Simulation summary

At the DD-r2SCANH level, Cs2K2ZnP2 (R-3m, No. 166) shows a calculated smallest valence-to-conduction band gap at the same k-point of 2.504 eV. According to PBEsol+DMFT, TiNbGaC (P63mc) has a largest paramagnetic-state d-shell local moment at long times of 0.053 μ_B, a maximum equal-time d-shell moment of 1.691 μ_B and a m*/m_band of 1.092. At the DFT (PBEsol) level, LiOH (Ama2, No. 40) shows a calculated bandgap energy of 4.52 eV. At the BEEF-vdW level, AgCuSb (F-43m, No. 216) shows a lowest Γ-point phonon frequency excluding acoustic modes (imaginary reported as negative) of 99.97 cm⁻¹. At the HSE06 hybrid DFT level, YMn2Pb2 (I4/mmm, No. 139) (remark: not the ground state) shows a calculated bandgap energy of 0.00 eV. At the mBEEF level, LaIn2O4I (P4/mmm, No. 123) shows a hole eff. mass (directional harmonic avg.) of 0.846 m0. At the PBEsol+D3(BJ) level, MgZn2Sb2 (P-3m1, No. 164) shows a formation energy from the elements of -0.08 eV atom⁻¹. At the HSE06 hybrid DFT level, Mg4TeSe3 (Pm-3m, No. 221) (-1% isotropic strain within the (111) plane) shows a calculated smallest valence-to-conduction band gap at the same k-point of 1.975 eV, an E(ε) − E(0) of 1.826 meV/atom and an average of the two in-plane principal stresses (tension taken as positive) of -1.353 GPa. At the r2SCAN meta-GGA level, La2Zr2O5Te2 (I4/mmm, No. 139) (at a pressure of 6 GPa) shows a calculated smallest valence-to-conduction band gap at the same k-point of 1.062 eV. According to MACE-MPA-0 (machine-learned potential), In2Al4N3As3 (P3m1) has a bulk modulus K of 89 GPa. According to r2SCAN meta-GGA, La2Zr3Zn2 (R3m, No. 160) has a calculated bandgap energy of 0.00 eV. At the revTPSS level, SiGe (Amm2, No. 38) shows an average volume per atom of 21.1 A^3/atom. According to DFT (PBEsol), Y2Mn2CSi2 (C2/m) (at 1.5 GPa) has an average volume per atom of 15.1 A^3/atom. According to r2SCAN meta-GGA, β-Li3Sb (remark: without LO-TO splitting) has an ω_max(Γ) of 337 cm⁻¹. According to HSE06 hybrid DFT, TaRh (P4/mmm, No. 123) has an average volume per atom of 15.5 A^3/atom. At the r2SCAN meta-GGA level, Mo4AuC2As (P-6m2, No. 187) (in the Ta4AuC2As lattice) shows an average nearest-neighbor distance of 2.311 Å and a mean distance between the molybdenum site and the 3 closest atoms of 2.161 Å. At the rev-vdW-DF2 level, K2PbHfTe4 (P2/m, No. 10) shows a calculated smallest valence-to-conduction band gap at the same k-point of 0.490 eV. According to BEEF-vdW, HfTaN (P4/nmm) has an average volume per atom of 14.3 A^3/atom. According to DFT-LDA, FeRhSi2 (P4/mmm) has a net magnetic moment μ of 0.19 μB per atom. According to r2SCAN meta-GGA, Ga2SbSe4 (I4/m, No. 87) (remark: without LO-TO splitting) has an ω_max(Γ) of 281 cm⁻¹. According to r2SCAN meta-GGA, scheelite-type LuVO4 (I41/a, No. 88) (+1.2% isotropic strain within the (110) plane) has a total (electronic + ionic) dielectric constant of 16.4. At the HSE06 hybrid DFT level, FrScO2 (P63/mmc) shows a bulk modulus K of 99 GPa. According to r2SCAN meta-GGA, WN (Pnma, No. 62) has an average DOS within approximately ±0.2 eV of the Fermi level of 0.372 states/eV per atom, a GH of 216.4 GPa, a Hill-averaged Young's modulus of 543.4 GPa, an E − E(WC-type) of -103.6 meV/atom, a Poisson's ratio (Voigt–Reuss–Hill average) of 0.255 and a vL (polycrystal) of 6.407 km s⁻¹. When WN (phase not stated) is measured, the Young's modulus is 390 GPa (single crystal). At the DFT (PBEsol) level, Mg3NP (Pm-3m, No. 221) shows a formation energy from the elements of -0.78 eV atom⁻¹.